scalar-relativistic r2SCAN predicts that an isolated pair of neutral Zr and Sb atoms (lowest electronic state found, relative to the separate atoms) (remark: not checked against measurements; r2SCAN's free Zr atom has a configuration that isn't the lowest in CCSD(T)) has an interaction energy (1.1 Å apart) of 163.4 eV, an interaction energy (1.2 Å apart) of 110.9 eV, an interaction energy (1.3 Å apart) of 74.88 eV, an interaction energy (1.4 Å apart) of 50.45 eV, an interaction energy (1.5 Å apart) of 33.96 eV and an interaction energy (1.6 Å apart) of 22.85 eV.
HSE06-D3(BJ)//r2SCAN+rVV10 predicts that the reaction H* + H* → H2(g) (recombinative desorption) at neighbouring atoms of two dimers in one row (Si-H and Si-H) on Si0.5Ge0.5(001)-(2×1) at the Si in-plane lattice parameter (ε = −2.0%), otherwise clean (periodic surface cell, 2.36 nm²) (remark: r2SCAN+rVV10 missed its lab check on barriers; a higher saddle may lie on the way; its electronic state is in doubt; one random arrangement of the alloy) has an activation barrier of 2.77 eV and a reverse barrier (from the adsorbed products) of 0.98 eV.
DD-RSH-CAM gives substitutional Rh on the Zr site (Rh_Zr) in monoclinic zirconium oxide an emission width at 300 K (electron capture at charge 0) of 0.64 eV.
PBEsol on r2SCAN+rVV10 geometries gives a freestanding (100)-oriented rutile SnO2 (P42/mnm) film 10 cation layers thick (clean surface) (remark: not checked against measurements) a surface energy (mean of both faces) of 1.3 J/m², an energy relative to the bulk rutile (P42/mnm) phase of 240.0 meV per cation and a magnitude of the difference between its faces' vacuum levels of 0.01 eV.
PBE0-D3(BJ)//ωB97X-D3(BJ) gives the gas-phase dissociative electron attachment e⁻ + Rh(CO)(PMe3) → Rh(PMe3)⁻ + CO (remark: not checked against measurements) a thermochemical threshold energy at 0 K of 1.68 eV.
r2SCAN gives a Ga atom (bonded to 4 O; 3.51 Å from the defect) at interstitial H (charge -1; as H on metal; nearest metals Zn at 1.7 Å, In at 1.8 Å, Ga at 3.0 Å, Zn at 3.0 Å and Ga at 3.5 Å) in a-InGaZnO4 obtained at a quenching rate of 270 K ps⁻¹ (remark: not checked against measurements; a learned potential made the glass; usually not the lowest form at this charge; without the cell's charged background, about 0.2 eV higher per unit of positive charge; with the core hole its sign may differ) an initial-state Ga 1s binding-energy shift (relative to its element's mean in the defect-free film) of -0.21 eV and an initial-state Ga 1s binding-energy shift (relative to the same atom without the defect) of -0.15 eV.
r2SCAN predicts that a Zn atom (bonded to 3 O; to 4 O without the defect; 2.56 Å from the defect) at an O vacancy (charge +2; the missing O was bonded to 3 In and 1 Zn; nearest metals In at 2.3 Å, In at 2.3 Å, Zn at 2.6 Å, In at 2.6 Å and In at 3.7 Å) in amorphous In-Ga-Zn oxide (In:Ga:Zn = 5:1:3) (remark: such values missed their lab check; a learned potential made the glass) has a quadrupole coupling C_Q of ⁶⁷Zn of 40.9 MHz and a field-gradient asymmetry η of 0.77.
HSE06 gives Hf on Al's site in wurtzite AlN [P63mc] (in its lowest form at each charge) (remark: the spin is unsure; not checked against measurements) a change in formation energy at a hydrostatic volume change of -1.5% (charge -1, Fermi level at the valence band top) of 224 meV, a change in formation energy at a hydrostatic volume change of +1.5% (charge -1, Fermi level at the valence band top) of -221 meV, a change in formation energy at -2% biaxial strain in the (001) plane (charge -1, Fermi level at the valence band top) of 754 meV, a change in formation energy at +2% biaxial strain in the (001) plane (charge -1, Fermi level at the valence band top) of -769 meV, a change in formation energy at -1% strain under uniaxial stress along [100] in the most favourable orientation (charge -1, Fermi level at the valence band top) of 135 meV and a change in formation energy at +1% strain under uniaxial stress along [100] in the most favourable orientation (charge -1, Fermi level at the valence band top) of -140 meV.
PBE0-D3(BJ)//ωB97X-D3(BJ) gives gaseous WH2⁺ (sextet, rearranged, cation of: tungsten dihydride) an electronic energy of the quartet relative to the sextet of 0.31 eV.
r2SCAN+rVV10 gives polar orthorhombic (Pca21) HfO2 with Gd on 12.5% of the cation sites and compensating vacancies on 3.12% of the O sites ((111) film at +2% biaxial strain, one quasi-random Hf28Gd4O62 cell, single domain, axis 1 the long one and 3 along the polarization as counted from fluorite) a clamped-ion elastic constant C33 of 416 GPa.
HSE06 on r2SCAN geometries gives an O atom (bonded to 1 Ga and 2 Zn; to 1 Ga and 3 Zn without the defect; 1.59 Å from the defect) at interstitial H (charge +1; as a hydroxyl; nearest metals Zn at 2.5 Å, In at 2.5 Å, Ga at 2.6 Å, Zn at 2.7 Å and Zn at 3.0 Å) in non-crystalline In–Ga–Zn oxide with [In]:[Ga]:[Zn] = 5:1:6 (remark: such values missed their lab check; a learned potential made the glass; includes a lasting rearrangement of the glass) a quadrupole coupling C_Q of ¹⁷O of 2.72 MHz.
optB88-vdW//rev-vdW-DF2 predicts that the loss of one H atom from adsorbed CHCHC(O)CHCHC to the Mo(110) surface, leaving CCHCHC(O)CHC* and H* (remark: not checked against measurements) has a reaction energy (each species adsorbed separately) of -0.21 eV.
harmonic transition-state theory on optB88-vdW//rev-vdW-DF2 gives the reaction Al(N(CH3)2)(EtCp)* → Al(N(CH3)2)* + (EtCp)* on Al-terminated RuAl(100) (remark: the same calculation in rev-vdW-DF2 missed its lab check on barriers) a log10 of the forward rate constant in s⁻¹ (200 °C) of 6.4, a log10 of the forward rate constant in s⁻¹ (300 °C) of 7.5, a log10 of the forward rate constant in s⁻¹ (400 °C) of 8.3 and a log10 of the backward rate constant in s⁻¹ (300 °C, per site at unit coverages) of 7.9.
transition-state theory on ωB97M-V//r2SCAN+rVV10 gives the reaction [CH3O3S]* + HfCl4 → Cl* + [CH3O3S]HfCl3* at a full inhibitor layer of methanesulfonic acid (bound by MeSO3H + OH* → CH3SO3* + H2O; 4.2 per nm²), less one molecule per cell, on amorphous HfO2 film surface with an areal OH density of 6.7/nm² (10 Pa gas pressure, 1.19 nm² cell) (remark: not checked against measurements; one patch of a glass that a learned potential made; other bonds change too; the reference layer relaxed to a lower form; with estimated vibrations) a log10 of the rate constant of the reaction from the adsorbed state in s⁻¹ (250 °C) of 4.9.
DD-PBE0 predicts that missing oxygen atom in amorphous Ga-Zn oxide with an Ga-to-Zn atomic ratio of 5:1 (averaged over sites, E_F = CBM, ½O2 reference) (remark: a learned potential made the glass; not checked against measurements) has a formation energy (charge +2) of 5.99 eV and a formation energy (charge 0) of 3.91 eV.
ωB97X-D3(BJ) gives gaseous WOS2⁻ (doublet, anion of: oxodisulfidotungsten) a W-O distance of 1.721 Å, a W-S distance (center to ligand) of 2.179 Å, a O-W-S angle of 118 degrees and a S-W-S angle of 123 degrees.
r2SCAN gives the anti-phase boundary on the (112) plane in boron nitride (BN) [F-43m] (arithmetic mean for a pair of non-equivalent boundaries) an expansion normal to the fault of 0.054 Å.
r2SCAN+rVV10 gives the band of the bend of GeH bonded to three Ge (4 modes per cell) at the reacting site before the step SiH3* → SiH* + H2(g) (at two bonded surface atoms (Ge-SiH3 and Ge-H)) on (110)-oriented germanium with hydrogen surface termination outside the reaction site (supercell cross-section 1.4 nm²) a harmonic wavenumber (intensity-weighted mean) of 568 cm-1 and a harmonic wavenumber with D in place of H of 406 cm-1.
transition-state theory on optB88-vdW//r2SCAN+rVV10 predicts that the reaction O-H* + HfCp(NMe2)3 → O-Hf(C5H5)(NMe2)2* + HNMe2 (HfCp(NMe2)3 = (cyclopentadienyl)tris(dimethylamido)hafnium) on amorphous Ta2O5 with 4.7 OH per nm² (1.27 nm² cell, gas at 10 Pa) (remark: not checked against measurements; an upper limit; one patch of a glass that a learned potential made; the slab has a lower form) has a Arrhenius activation energy of desorption of the gaseous product (250 °C) of 0.84 eV and a log10 of the rate constant of desorption of the gaseous product in s⁻¹ (250 °C) of 10.7.
HSE06 predicts that a nitrogen–gallium divacancy (V_N–V_Ga) in wurtzite gallium(III) nitride (charge +1, spin 1/2, about C1 symmetry, nucleus: Ga with 4 N at 1.93 to 1.95 Å, 1.93 Å from the atom with the most spin) (remark: the isotropic part lacks core polarization) has a principal ⁶⁹Ga hyperfine value (smallest in size) of -91.3 MHz, a principal ⁶⁹Ga hyperfine value (middle in size) of -101 MHz and a principal ⁶⁹Ga hyperfine value (largest in size) of -105 MHz.
HSE06 on r2SCAN geometries gives diamond-structure Ge (Fd-3m) in which As replaces 1.85% of the atoms (N_As = 8.1×10²⁰ cm⁻³) (periodic dopants in charge state q = 0, undoped lattice parameters from r2SCAN, w/o SOC, CB edge taken as E_c(L)) (remark: this method missed its lab check; the band edge that is followed isn't the host's outermost in this method) a computed change in the band gap on doping (between the host-like band edges) of -0.088 eV.
RPBE//r2SCAN+rVV10 predicts that the reaction ZrBr3* + F* + SiBr4(g) → ZrBr4* + SiFBr3(g) at a top Zr atom (originally bonded to already come out onto the surface, 6.4 Å from its site, and has 6 F) on fluorinated (-111)-oriented slab of monoclinic ZrO2 with 18.0 × 10¹⁴ fluorine atoms per cm² (1.33 nm² cell of a rebuilt version of the surface) (remark: not checked against measurements; a state may be metastable; includes a rearrangement of the surface; the surface has many rebuilt forms, and lower ones may exist; the surface is metastable, as it has a lower form) has a reaction energy of the ligand's uptake of 0.20 eV.
ωB97M-V//r2SCAN+rVV10 predicts that the reaction [C2H3O2]* + HfCp(OMe)3 → OMe* + [C2H3O2]Hf(C5H5)(OMe)2 (HfCp(OMe)3 = (cyclopentadienyl)trimethoxohafnium) at a full inhibitor layer of acetic acid (bound by AcOH + NH2* → C2H3O2* + NH3; 4.3 per nm²) on amorphous Si3N4 surface with 4.3 NH2 nm⁻² and 4.3 NH nm⁻² (simulation cell cross-section 1.16 nm²) (remark: not checked against measurements; a higher saddle may lie on the way; from a constrained structure, not a true saddle; its edge-sharing tetrahedra may be unusually reactive; one patch of a glass that a learned potential made; the slab has a lower form) has a transition-state energy (relative to the separated reactants) of 0.33 eV and an activation barrier (from the adsorbed state) of 1.30 eV.
rev-vdW-DF2 gives Pt(111) with B at the transition state for inward diffusion (between the most stable absorbed states of B at depths ≤ 2.15 Å and 2.15–4.3 Å, at 2.1 atoms/nm²) a vibrational frequency of B in the fixed host (lower of two modes across the path) of 774 cm⁻¹ and a vibrational frequency of B in the fixed host (higher of two modes across the path) of 777 cm⁻¹.